Simulation summary

According to LAK on r2SCAN geometries, In-site-doped InGaZnO4 (R3m, Si/(Si + In) = 4 at.%, N_Si = 4.9×10²⁰ cm⁻³) (crystal with separate Ga and Zn layers, neutral dopants in a periodic supercell, undoped r2SCAN lattice parameters, without SOC) (remark: the same calculation in HSE06 missed its lab check) has a calculated change in Eg on adding as many electrons to the undoped host in jellium of 0.006 eV, an optical band gap widening (undoped host, same electron concentration, jellium background) of 0.773 eV, an electron optical mass in the jellium-doped pure host at equal carrier density of 0.359 m_e and an intraband plasma frequency of the pure host at equal electron doping with a homogeneous neutralizing background of 1.37 eV.